| compound | space group | case | functional | remark | result |
|---|---|---|---|---|---|
| Hf5N4 | I4/m | (101) surface, 11.5 Å film | r2SCAN+SOC | doubtful: it includes the strain energy of another functional's geometry | surface energy σ 2.38 J m-2 |
| CuInAl₄O₈ (copper indium aluminum oxide) | #216 | neutral missing Al atom (v_{Al}), 28-atom cell, from the pure elements | SevenNet-l3i5 (machine-learned potential) | - | ΔEf 6.94 eV |